Task: estimate the DFT (PBEsol) result for NiPtCo6 (space group No. 129) (with the lattice vectors of NiPtCu6).
Answer: net magnetic moment 1.41 μB per atom